crystal & symmetry & system & functional & remark & work function [eV] \\
\hline
TaRuRhGa & I$\bar{4}$m2, #119 & (100) slab, thickness t = 6.2 Å & DFT (PBEsol) & - & 4.61 \\
Ca$_{3}$AgIn$_{2}$ & P4/mmm, #123 & (110) slab, thickness t = 10.5 Å & vdW-DF3-opt2 & - & 3.30 \\
Co4Al5Si & C2/m & (010) surface, 7.9 Å film & DFT (PBEsol) & - & 4.74 \\
Hf$_{2}$Zr$_{3}$C$_{2}$N$_{3}$ & I4/mmm, #139 & (110) slab, thickness t = 4.6 Å & DFT (PBEsol) & - & 2.57 \\
La$_{3}$IrAu & Cmcm, #63 & (110) slab, thickness t = 11.9 Å & vdW-DF-cx & - & 2.13 \\
Fe$_{2}$PtPd & P4/mmm, #123 & (110) slab, thickness t = 5.7 Å & hybrid DFT (HSE06) & doubtful: the run may have ended in a false, metastable or unconverged electronic or spin state & 4.60 \\
Nb$_{2}$RuSi$_{2}$ & P4/mbm, #127 & (100) slab, thickness t = 12.1 Å & mBEEF & - & 4.42 \\
MoNi$_{2}$Zn & - & slab cut parallel to the (110) plane, ca. 7 Å thick & DFT (LDA) & - & 4.46 \\